| formula | case | method | remark | ⁷¹Ga quadrupole coupling constant (C_Q) [MHz] |
|---|---|---|---|---|
| InGaZnO4 in a low-density amorphous state at 5.24 g/cm³ | Ga atom (bonded to 5 O at 1.88 to 2.09 Å), no defects, quench #1 | LAK on r²SCAN geometries | such values missed their lab check; a learned potential made the glass; the sign means little, as η is near 1 | 26.2 |